Relaxed structures from a DFT study of a 5-layer stack of InSe in AbbA CaaC BccB CaaC AbbA stacking; sites lettered from the bottom, anions in capitals

They can include metastable forms, forms that only their symmetry keeps from distorting, and reference structures, such as a clean host or a free molecule. Many lattices were held, and may come from another functional.

A free-standing sheet (10 In and 10 Se atoms), relaxed in r2SCAN+rVV10:
20
Lattice="3.4685 -2.0026 0 3.4685 2.0026 0 0 0 54" pbc="T T F"
Se 0 0 7.395
In 2.312 0 8.675
In 2.312 0 11.463
Se 0 0 12.742
Se 4.625 0 15.867
In 0 0 17.146
In 0 0 19.934
Se 4.625 0 21.212
Se 2.312 0 24.327
In 4.625 0 25.606
In 4.625 0 28.394
Se 2.312 0 29.673
Se 4.625 0 32.788
In 0 0 34.066
In 0 0 36.854
Se 4.625 0 38.133
Se 0 0 41.258
In 2.312 0 42.537
In 2.312 0 45.325
Se 0 0 46.605

A free-standing sheet (10 In and 10 Se atoms), relaxed in rev-vdW-DF2:
20
Lattice="3.4942 -2.0174 0 3.4942 2.0174 0 0 0 54" pbc="T T F"
Se 0 0 7.465
In 2.329 0 8.764
In 2.329 0 11.568
Se 0 0 12.869
Se 4.659 0 15.881
In 0 0 17.182
In 0 0 19.987
Se 4.659 0 21.287
Se 2.329 0 24.296
In 4.659 0 25.597
In 4.659 0 28.403
Se 2.329 0 29.704
Se 4.659 0 32.713
In 0 0 34.013
In 0 0 36.818
Se 4.659 0 38.119
Se 0 0 41.131
In 2.329 0 42.432
In 2.329 0 45.236
Se 0 0 46.535

A free-standing sheet (10 In and 10 Se atoms), relaxed in optB86b-vdW:
20
Lattice="3.4831 -2.011 0 3.4831 2.011 0 0 0 54" pbc="T T F"
Se 0 0 7.448
In 2.322 0 8.753
In 2.322 0 11.551
Se 0 0 12.856
Se 4.644 0 15.871
In 0 0 17.178
In 0 0 19.977
Se 4.644 0 21.282
Se 2.322 0 24.294
In 4.644 0 25.6
In 4.644 0 28.4
Se 2.322 0 29.706
Se 4.644 0 32.718
In 0 0 34.023
In 0 0 36.822
Se 4.644 0 38.129
Se 0 0 41.144
In 2.322 0 42.449
In 2.322 0 45.247
Se 0 0 46.552

A free-standing sheet (10 In and 10 Se atoms), relaxed in LDA:
20
Lattice="3.422 -1.9757 0 3.422 1.9757 0 0 0 54" pbc="T T F"
Se 0 0 7.976
In 2.281 0 9.257
In 2.281 0 11.999
Se 0 0 13.285
Se 4.563 0 16.154
In 0 0 17.441
In 0 0 20.184
Se 4.563 0 21.47
Se 2.281 0 24.342
In 4.563 0 25.628
In 4.563 0 28.372
Se 2.281 0 29.658
Se 4.563 0 32.53
In 0 0 33.816
In 0 0 36.559
Se 4.563 0 37.846
Se 0 0 40.715
In 2.281 0 42.001
In 2.281 0 44.743
Se 0 0 46.024
